First-principles data

1. Li5Sc4TiIr4TlSn5 (space group I-4): r²SCANh calculated SOC-corrected band gap 1.48 eV, theoretical density 8.91 g/cm3, energy relative to competing phases 6 meV/atom
2. CuMoO4 (space group C2/c): r²SCAN+U (remark: the magnetic order is undecided) total magnetic moment per atom 0.2 Bohr magnetons per atom